zircon-type HfSiO4, F replacing O adjacent to La replacing Hf, charge 0, atom: O with 1 Si at 1.60 Å, 1 Hf at 2.15 Å and 1 La at 2.30 Å, 2.3 Å from the defect | HSE06 ΔSCF on r²SCAN geometries (remark: such values missed their lab check) | core-level O 1s binding-energy shift (relative to the perfect crystal): -0.43 eV
adsorbate-free Ni(111) surface, ordered monolayer of the thiol C11H22S (R-SH → RS* + ½ H2, R = undec-10-enyl), surface density 4.81 molecules per nm², 1 in each cell | BEEF-vdW on rev-vdW-DF2 geometries (remark: not checked against measurements) | reaction energy per molecule (from the uncoated surface and the gas, negative if favourable): -1.75 eV | work function of the uncoated surface: 5.28 eV
c-In2O3, N replacing O adjacent to Zn replacing In, charge -1, spin 1/2, on the In site with 6 O at a mean 2.19 Å, about C1 symmetry, nucleus: In with 1 N at 2.16 Å and 5 O at 2.18 to 2.24 Å, 2.16 Å from the atom with the most spin | PBEsol on HSE06 geometries | net spin on the atom (in its Voronoi cell): -0.003 electrons
antiparallel bilayer of CdI2-type ZnBr2 on SnS2 in AbC CbA stacking, anion positions in capital letters, lowest plane first, strained to remove the lattice mismatch | DFT (LDA) (remark: not checked against measurements) | energy relative to AbC AcB stacking: 55.37 meV per unit cell | interlayer spacing between the facing atomic planes: 3.713 Å | electrostatic potential step (vacuum above minus below): 26.5 mV
AlN, Be replacing Al adjacent to Ge replacing Al, lowest-energy structure taken separately for each charge | DD-r²SCAN (remark: not checked against measurements) | lowest principal value of the elastic dipole (positive if it expands the crystal) (charge +1, Fermi level at the valence band top): -7.2 eV | middle principal value of the elastic dipole (positive if it expands the crystal) (charge +1, Fermi level at the valence band top): -6.7 eV | highest principal value of the elastic dipole (positive if it expands the crystal) (charge +1, Fermi level at the valence band top): 6.6 eV
Si3H8* splitting into SiH3SiH2* and SiH3* on the (112) facet of tetragonal MoSi2, Si-terminated, with 8.1 Cl per nm² preadsorbed, cell cross-section 1.24 nm^2 | r²SCAN+rVV10//rev-vdW-DF2 (remark: not checked against measurements; the surface itself rearranges; the layer rearranges into a higher form than its reference, and a lower one may exist; the layer has a lower arrangement that the search missed; may include a further rebuilding of the surface) | reaction energy (each species adsorbed separately): 0.86 eV
reaction Ta(CH3)3Cl2(g) → 3/5 TaC(s) + 3/20 C(s) + 2/5 TaCl5(g) + 9/4 CH4(g) | optB88-vdW//rev-vdW-DF2 (remark: this method missed its lab check, putting depositions too far uphill) | electronic reaction energy: -2.39 eV | reaction free energy with each gas at 1 bar (200 °C): -3.12 eV | reaction free energy with each gas at 1 bar (300 °C): -3.26 eV | reaction free energy with each gas at 1 bar (400 °C): -3.40 eV
interstitial O in amorphous In-Zn oxide (In:Zn = 5:1), mean over sites | DD-PBE0 (remark: a learned potential made the glass; not checked against measurements; it may sooner change its charge at most sites; a lower hop is often missed) | lowest single-hop barrier (charge -2, the spare oxide ion moves on): 0.86 eV | lowest single-hop barrier (charge 0, the O-O bond passes to another pair of O): 1.52 eV
Br/GaAs(110) with 3.0 Br atoms nm⁻² adsorbed on the originally clean surface, reaction 1/2 Br2(g) → Br(surface), 1.35 nm^2 surface supercell | rev-vdW-DF2//r²SCAN+rVV10 (remark: r2SCAN+rVV10 missed its lab check on metals; a rebuilt layer, which a real surface needn't reach) | mean reaction energy (from zero up to this coverage): -1.58 eV | mean reaction energy (from 1.5 per nm² up to this coverage): -1.82 eV
amorphous indium gallium oxide with an atomic In:Ga ratio of 1:5, Ga atom (bonded to 4 O; 3.43 Å from the defect) at interstitial H (charge +1; as a hydroxyl; nearest metals Ga at 2.3 Å, Ga at 2.6 Å, Ga at 2.8 Å, Ga at 2.8 Å and Ga at 2.8 Å) | DFT (r2SCAN) (remark: such values missed their lab check; a learned potential made the glass) | quadrupole coupling C_Q of ⁷¹Ga: 12.8 MHz | field-gradient asymmetry η: 0.64
O3 adsorbed on Ru(0001) with a precoverage of 4.9 C2H5 nm⁻², cell cross-section 1.02 nm^2 | rev-vdW-DF2 (remark: includes a transfer of charge that depends on the cell, and is probably overstated; an adsorbed state may be short-lived; only a state on top of the layer, and a chemisorbed one may have been missed; it may split as it lands; the layer has a lower arrangement that the search missed; the search may have missed a lower arrangement of the layer) | net Bader charge on the adsorbate: -0.66 e | work function change on adsorption: 1.03 eV | highest harmonic wavenumber of the adsorbate: 971 cm-1
O vacancy in the interfacial region of orthorhombic Hf0.5Zr0.5O2(100) on amorphous SiO2, within orthorhombic-phase Hf0.5Zr0.5O2 at a distance of 1.8 Å from interface 1 | HISS (remark: one site in one model; a metastable level in HSE06; the same calculation in HSE06 missed its lab check) | transition level above valence band of orthorhombic Hf0.5Zr0.5O2 (+1/0): 4.67 eV | transition level above valence band of orthorhombic Hf0.5Zr0.5O2 (0/-1): 5.96 eV | transition level above valence band of orthorhombic Hf0.5Zr0.5O2 (-1/-2): 5.87 eV
gas-phase ligand exchange Hf(N(CH3)2)3Cp + AlH3 → HfH(N(CH3)2)2Cp + AlH2(N(CH3)2) | collision theory for hard spheres 5 Å across (remark: not checked against measurements; no saddle was found, and the real rate may be far lower; one step's saddle wasn't found in DFT; the pair may be trapped as a complex) | log10 of an upper bound on the rate constant in cm³ molecule⁻¹ s⁻¹ (100 °C, high-pressure limit): -9.4 | log10 of an upper bound on the rate constant in cm³ molecule⁻¹ s⁻¹ (200 °C, high-pressure limit): -9.3 | log10 of an upper bound on the rate constant in cm³ molecule⁻¹ s⁻¹ (300 °C, high-pressure limit): -9.3 | log10 of an upper bound on the rate constant in cm³ molecule⁻¹ s⁻¹ (400 °C, high-pressure limit): -9.3
ordered Hf0.5Zr0.5O2 in Pc, no. 7, Si replacing Hf adjacent to an O vacancy, O position, neighbour shell 2 Hf + 1 Zr averaging 2.11 Å, spin moment 0 μB at q = 0, 1 μB at q = -1, metastable at q = 0 | DFT (r2SCAN) (remark: from an extrapolated curve; such values missed their lab check) | relaxation energy (charge -1, from the geometry of charge 0): 0.97 eV
Zr(C2H5)Br3* → Zr(C2H4)Br3* + H* step on Al-terminated D0₂₃-ZrAl3(110) | harmonic transition-state theory on r²SCAN+rVV10//rev-vdW-DF2 (remark: the same calculation in rev-vdW-DF2 missed its lab check on barriers; the barrier may be too low, as DFT didn't follow the whole path) | log10 of the forward rate constant in s⁻¹ (200 °C): 6.4 | log10 of the forward rate constant in s⁻¹ (300 °C): 7.6 | log10 of the forward rate constant in s⁻¹ (400 °C): 8.4 | log10 of the backward rate constant in s⁻¹ (300 °C, per site at unit coverages): 6.4
bare monoclinic HfO2(-111), surface O atom (bonded to 2 Hf, and to Ti of the adsorbate; level with the adsorbate-free surface's top heavy atom; one of 2 alike) beside the adsorbed product of the step TiCl3* → TiCl2* + Cl* (earlier: TiCl4 dissociates at its bond to Cl), coverage 0.76 per nm² | r²SCAN on r²SCAN+rVV10 geometries (remark: the product may have lower forms) | Bader charge of O (ground state): -1.22 e | Bader charge of O (with the core hole, counting its charge): -0.77 e | range of the initial-state O 1s shifts over the like atoms (highest less lowest): 0.09 eV
a Si dangling bond (backed by three O) near the interface of SiO2 on Si0.5Ge0.5(001) strained to Si, 3.6 Å into the amorphous SiO2 from interface 2, total charge 0, reaction: Si• + H2S → Si-SH + H | RPBE (remark: one path at one site in one model; an end point may not be fully relaxed; no saddle lies above both ends; not checked against measurements) | energy of the transition state relative to the neutral dangling bond alone and H2S in the gas: 0.68 eV
Ni3Al in Pm-3m, Br trapped at a vacancy of Ni, Br next to 8 Ni and 4 Al, including the vacancy's formation, Br taken from HBr with release of H2, removed Ni referred to the pure element | RPBE on rescaled r²SCAN geometries (remark: not checked against measurements; run without spin, though r2SCAN would give the crystal moments) | solution energy (without zero-point energy): 3.33 eV | solution energy (with zero-point energy from r2SCAN): 3.33 eV
single Bi adatom on the W(100) surface | transition-state theory on RPBE with r²SCAN+rVV10's prefactor (remark: the same calculation in r2SCAN+rVV10 missed its lab check on barriers) | rate per path of hopping in the second easiest direction (25 °C): 4e-05 s⁻¹ | rate per path of hopping in the second easiest direction (100 °C): 0.095 s⁻¹ | rate per path of hopping in the second easiest direction (250 °C): 670 s⁻¹ | rate per path of hopping in the second easiest direction (400 °C): 91000 s⁻¹
reaction (Cp)* → cyclo[CCHCHCHCH]* + H* on Al-terminated RuAl(100) precovered with 3.7 I per nm², cell cross-section 1.07 nm^2 | optB88-vdW//rev-vdW-DF2 (remark: the same calculation in rev-vdW-DF2 missed its lab check on clean surfaces' barriers) | activation barrier from the adsorbed reactant: 2.13 eV | reverse activation barrier from the separately adsorbed products: 1.52 eV | energy of the transition state less that on the clean surface, both relative to the gas: 0.56 eV
initial TS of Si-N bond breaking in Si(OH)3-NHSi(OH)3 (silicon nitride cluster model) by OH⁻ in the presence of N(CH3)4⁺ in aqueous solution, 3 further explicit waters, etchant at 1 mol/L, its parts already together, associative path; at this point: Si-O forms and H transfer | B3LYP-D4/C-PCM | Si-N distance (bond to the leaving group): 1.741 Å | magnitude of the imaginary frequency: 535 cm-1 | Si-O distance (forming bond): 1.937 Å | angle between the forming bond and the bond to the leaving group: 89 degrees
6-atom Mg cluster on hydroxylated α-Al2O3(0001), with 15.3 bridging OH per nm², lowest-energy isomer identified, without surface reaction | r²SCAN+rVV10 (remark: this method missed its lab check) | binding energy per atom against isolated adatoms (positive if bound): 0.35 eV | energy to detach one atom as an isolated adatom: 0.02 eV | energy per atom relative to the bulk metal: 0.95 eV | binding energy per atom against free atoms (positive if bound): 0.87 eV | energy to split into adsorbed clusters of 4 and 2 atoms: 0.57 eV | energy to split into adsorbed clusters of 3 and 3 atoms: 0.45 eV
gaseous WF2(OH), name: difluoro(hydroxo)tungsten | G0W0@ωB97X-D3(BJ)//ωB97X-D3(BJ) (remark: not checked against measurements; a ground state's spin is unsure) | binding energy of occupied level 1 (counted from the highest, with levels of like energy grouped): 8.5 eV | binding energy of occupied level 2 (counted from the highest, with levels of like energy grouped): 9.5 eV | binding energy of occupied level 3 (counted from the highest, with levels of like energy grouped): 13.0 eV | binding energy of occupied level 4 (counted from the highest, with levels of like energy grouped): 13.4 eV | binding energy of occupied level 5 (counted from the highest, with levels of like energy grouped): 13.8 eV | binding energy of occupied level 6 (counted from the highest, with levels of like energy grouped): 14.8 eV
O-site vacancy in amorphous quaternary In–Ga–Zn–O, In:Ga:Zn = 1:3:6, sample #3, 154 atoms | HISS + transition-state theory with r²SCAN prefactors (remark: a learned potential made the glass; not checked against measurements) | log10 of the defect's diffusivity in cm²/s (charge +2, at 100 °C): -24.3 | log10 of the defect's diffusivity in cm²/s (charge +2, at 200 °C): -19.2 | log10 of the defect's diffusivity in cm²/s (charge +2, at 300 °C): -16.0
trigonal W2C in P-31m, no. 162, interstitial Cl diffusion, highest-energy transition state of (001) in-plane migration, Cl with 6 W and 5 C neighbors | DFT (r2SCAN) | vibrational energy ħω of Cl in the fixed host (lower of two modes across the path): 33 meV | vibrational energy ħω of Cl in the fixed host (higher of two modes across the path): 46 meV
amorphous InGaZnO_x (In/Ga/Zn molar ratio 2/1/2), Zn atom (neighbours O at 1.90, 1.92 and 1.94 Å; nearest metal Zn at 2.77 Å; 2.52 Å from the defect) at an O vacancy (charge +2; the missing O was bonded to 2 In and 1 Zn; nearest metals In at 2.2 Å, In at 2.3 Å, Zn at 2.5 Å, Zn at 2.9 Å and Ga at 3.5 Å) | DFT (r2SCAN) (remark: not checked against measurements; a learned potential made the glass; without the cell's charged background, about 0.2 eV higher per unit of positive charge; with the core hole its sign may differ) | initial-state Zn 1s binding-energy shift (relative to its element's mean in the defect-free film): 1.18 eV | initial-state Zn 1s binding-energy shift (relative to the same atom without the defect): 1.35 eV
otherwise clean Ge(001)-(2×1) surface, reaction BCl* → B* + Cl* (decomposition of an adsorbed fragment; the group's Cl moves to a surface Ge atom that is bonded to its site) bridging neighbouring atoms of two dimers in one row (Ge and Ge), periodic surface cell, 2.56 nm² | r²SCAN+rVV10 (remark: the reference surface relaxed to a lower form; the surface rearranged as it relaxed) | length of the new Cl-Ge bond in the product: 2.19 Å
fluorinated wurtzite ZnO(10-10) with 11.9 F per nm², surface Zn atom (bonded to O and 2 F, and to Cl of the adsorbate; 0.1 Å below the adsorbate-free surface's top heavy atom) beside reacted TaCl5 (split into Cl4Ta (on F, O and Zn) and Cl (on Zn)), coverage 0.75 × 10¹⁴ cm⁻² | PBEsol ΔSCF on r²SCAN+rVV10 geometries (remark: its lab check passed, but had no case like this; the surface is metastable, as it has a lower form; other products may be lower) | core-level Zn 2p3/2 binding-energy shift (relative to the substrate's own line): 1.09 eV
4H-SiC, S replacing C adjacent to the C self-interstitial, cubic-like C lattice site (k), N↑ − N↓ = 1 at charge +3 and 0 at charge +2 (moments in μB), local-minimum but not lowest-energy structure at charge +2 | DFT (r2SCAN) (remark: the pair isn't bound at some charges; this method missed its lab check) | transition level above valence band (+3/+2): 0.34 eV | transition level below conduction band (+3/+2): 2.27 eV
gaseous InMe(OH2), name: aqua(methyl)indium | G0W0@ωB97X-D3(BJ)//ωB97X-D3(BJ) | binding energy of occupied level 1 (counted from the highest, with levels of like energy grouped): 7.1 eV
h-BN, antisite N on the B sublattice adjacent to a B vacancy, at the measured lattice, charge -2, spin 1/2, about C1 symmetry, nucleus: B with 3 N at 1.43 to 1.47 Å, 2.46 Å from the atom with the most spin | r²SCAN on HSE06 geometries | quadrupole coupling eQVzz/h of ¹¹B: 3.49 MHz | net spin on the atom (in its Voronoi cell): 0.006 electrons
cubic Ni3Si in Pm-3m, no. 221, Ag in solid solution, Δμi ≤ 0 and vacancy E_f ≥ 0 as the only bounds on the rich limits, no limits from other compounds | RPBE on r²SCAN geometries (remark: not checked against measurements) | equilibrium activation energy of diffusion as an interstitial, from its most stable site (Ni-rich): 4.56 eV | equilibrium activation energy of diffusion as an interstitial, from its most stable site (Si-rich): 4.82 eV